Simulation summary

Q: What does r²SCAN give for MnBiSbO6 (P312) (remark: doubtful: the cell and its end members may not have kept one structure)?
A: The MnSb2O6–MnBi2O6 mixing energy (P-31m endmembers as reference) is 18.05 meV per atom.